interfacial Si in the Mo(110)/Ta-TaN(0001) coincidence interface (Ta-terminated TaN, WC structure type), one solute atom per 1.05 nm², matched at 15:14 surface cells, rotated by 0.4°, TaN strained by 1.4% and -0.7% | DFT-PBEsol (remark: the same calculation in r2SCAN missed its lab check; an idealized interface, with no sites tried inside the TaN) | Rice-Wang change in the work of separation per solute atom (negative if embrittling) (solute on the TaN fracture surface) 0.29 eV
Ruddlesden-Popper Sr2HfO4, (001) film at -2% biaxial strain, space group Pbca, the ideal Ruddlesden-Popper cell's axes a ≤ b | DFT-PBEsol (remark: the same calculation in r2SCAN+rVV10 missed its lab check; r2SCAN+rVV10 missed a lab check of how strain shifts anatase's soft mode) | soft-mode frequency along a 83 cm-1 | soft-mode frequency along b 83 cm-1 | soft-mode frequency along c 168 cm-1 | soft-mode share of the ionic permittivity along a 0.15 | soft-mode share of the ionic permittivity along b 0.15 | soft-mode share of the ionic permittivity along c 0.16
gas-phase ion-pair formation e⁻ + Se(NMe2)2 → Se(NMe2)⁺ + NMe2⁻ + e⁻ | B2GP-PLYP-D3(BJ)//ωB97X-D3(BJ) (remark: not checked against measurements) | thermochemical threshold energy at 0 K 8.96 eV
hydroxylated α-cristobalite SiO₂(101) (single silanols, 4.9 OH/nm²), S atom (in Br2HHfS; bonded to H and Hf; accepting an H bond from O) of the adsorbed product of the step O-HfBr3* + H2S → O-HfBr2(SH)* + HBr (earlier: HfBr4 binds at O-H and loses Br as HBr), coverage 0.61 per nm² | HSE06 ΔSCF on r²SCAN+rVV10 geometries (remark: its lab check passed, but had no case like this; the product may have lower forms) | core-level S 2p3/2 binding energy (from the vacuum level of the adsorbate-free surface, calibrated to one measured line) 167.95 eV
Ru (0001), bare, reaction HfCp(NMe2)3 → C11H22HfN3* + H* (by C-H scission; HfCp(NMe2)3 = (cyclopentadienyl)tris(dimethylamido)hafnium) at a full inhibitor layer of 1,2,4-triazole (bound by triazole → C2H3N3*; 3.8 per nm²), 1.57 nm² cell | r²SCAN+rVV10 (remark: not checked against measurements) | transition-state energy (relative to the separated reactants) 0.12 eV | activation barrier (from the adsorbed state) 1.10 eV | shift of the transition-state energy by the inhibitor (inhibited less uninhibited surface, each at its best site) 3.18 eV | reaction energy (from the separated reactants to the adsorbed products) -0.10 eV
the gas-phase dissociative ionization e⁻ + Ta(SiCl3)Cl4 → TaCl4 + SiCl3⁺ + 2 e⁻ | B2GP-PLYP-D3(BJ)//ωB97X-D3(BJ) (remark: not checked against measurements) | thermochemical threshold energy at 0 K 10.03 eV
the gas-phase dissociative electron attachment e⁻ + FeI → Fe + I⁻ | B2GP-PLYP-D3(BJ)//ωB97X-D3(BJ) (remark: not checked against measurements; a ground state's spin is unsure) | thermochemical threshold energy at 0 K -0.80 eV
gas-phase ion-pair formation e⁻ + Al(nPr)Cl2 → Al(nPr)Cl⁺ + Cl⁻ + e⁻ | PBE0-D3(BJ)//ωB97X-D3(BJ) (remark: not checked against measurements) | thermochemical threshold energy at 0 K 8.04 eV
the aqueous cleavage of the Si-Ge bond of SiH(SiH3)2-GeH3 (a cluster model of SiGe) by OH⁻, 3 further explicit waters, etchant at 1 mol/L, associative path | ωB97M-V/SMD//B3LYP-D4 (remark: this method missed its lab check) | Gibbs energy of the reactant complex relative to the separated reactants (25 °C) 32.0 kJ/mol | Gibbs energy of the first transition state relative to the separated reactants (Si-O forms, 25 °C) 52.4 kJ/mol | Gibbs energy of the first intermediate relative to the separated reactants (adduct, 25 °C) 23.0 kJ/mol | Gibbs energy of the second transition state relative to the separated reactants (Si-Ge breaks, 25 °C) 56.8 kJ/mol | Gibbs energy of the second intermediate relative to the separated reactants (with the bond broken and a new group on the center, 25 °C) 15.9 kJ/mol | Gibbs energy of the third transition state relative to the separated reactants (H transfer, 25 °C) 36.3 kJ/mol
Si interstitial within a freestanding 2H-MoTe₂ monolayer | r²SCAN+rVV10 | most stable charge with Fermi level in mid gap 0.00 e
InGaZnO₄ (P2/m), missing O atom, Ga and Zn ordered in rows, charge 0, on the O site with 2 Ga at 1.88 to 2.15 Å and 2 Zn at 1.97 Å | DFT-r2SCAN (remark: such values missed their lab check, which had only other elements) | initial-state Ga 2p binding-energy shift from the perfect crystal (one atom 1.6 Å from the defect's centre) 0.15 eV | initial-state Zn 2p binding-energy shift from the perfect crystal (mean over 2 atoms 1.7 Å from the defect's centre) 0.80 eV | initial-state Ga 2p binding-energy shift from the perfect crystal (one atom 2.4 Å from the defect's centre) 0.20 eV
gas-phase dissociative electron attachment e⁻ + GeMeBr → GeMe⁻ + Br | CCSD(T)//ωB97X-D3(BJ) (remark: not checked against measurements) | thermochemical threshold energy at 0 K 2.70 eV
the gas-phase dissociative ionization e⁻ + HfCl3 → HfCl2 + Cl⁺ + 2 e⁻ | r²SCAN-D4//ωB97X-D3(BJ) (remark: not checked against measurements) | thermochemical threshold energy at 0 K 18.45 eV
cubic BAs (F4̄3m), C at an interstitial site | DFT-r2SCAN (remark: the spin is unsure; a lower state may be missing) | unpaired electrons (charge +1) 1 | unpaired electrons (charge 0) 2 | unpaired electrons (charge -1) 1 | local moment on the C atom (charge +1, in its PAW sphere) 0.40 μB | local moment on the C atom (charge 0, in its PAW sphere) 0.37 μB | local moment on the C atom (charge -1, in its PAW sphere) 0.35 μB
the gas-phase reaction Si2H6 → SiH2 + SiH4 | transition-state theory on ωB97M(2)//ωB97M-V (remark: not checked against measurements; the saddle lies below the separated products) | log10 of the high-pressure rate constant in s⁻¹ (200 °C) -7.2 | log10 of the high-pressure rate constant in s⁻¹ (300 °C) -3.0 | log10 of the high-pressure rate constant in s⁻¹ (400 °C) -0.4
NCHO* → NCO* + H* on Cu(111) | r²SCAN+rVV10//rev-vdW-DF2 (remark: not checked against measurements) | reaction energy (each species adsorbed separately) -0.52 eV